Calculations on Ni on Ga's site in wurtzite GaN (space group P63mc) (charge -1, spin 1, about C1 symmetry, nucleus: Ga with 4 N at 1.90 to 1.96 Å, 3.21 Å from the atom with the most spin) with PBEsol on HSE06 geometries (remark: the isotropic part lacks core polarization) yield an isotropic ⁶⁹Ga hyperfine coupling a of -15.4 MHz and an axial ⁶⁹Ga hyperfine coupling b (A∥ = a + 2b) of 0.62 MHz.